DFT results

Mg3Rh2 (space group P4/mbm, #127)
functional: r²SCAN
imaginary part of the dielectric constant due to interband transitions at 3 eV: 12
imaginary part of the dielectric constant due to interband transitions at 5 eV: 4.9

NbWB (space group Cmcm, #63)
functional: r²SCAN
imaginary part of the dielectric constant due to interband transitions at 0.5 eV: 53
imaginary part of the dielectric constant due to interband transitions at 0.75 eV: 44
imaginary part of the dielectric constant due to interband transitions at 1 eV: 36
imaginary part of the dielectric constant due to interband transitions at 1.25 eV: 30
imaginary part of the dielectric constant due to interband transitions at 1.5 eV: 27
imaginary part of the dielectric constant due to interband transitions at 2 eV: 25